Computed values

We ran DFT (r2SCAN) on an O atom (bonded to 3 In; 3.17 Å from the defect) at an O vacancy (charge 0; the missing O was bonded to 2 In and 1 Ga; nearest metals Ga at 1.7 Å, In at 1.9 Å, In at 2.7 Å, In at 3.5 Å and In at 3.6 Å) in InGaZnO4 in the amorphous phase (remark: such values missed their lab check; a learned potential made the glass) and found that its ¹⁷O quadrupolar coupling constant C_Q is 5.46 MHz and its η_Q is 0.70.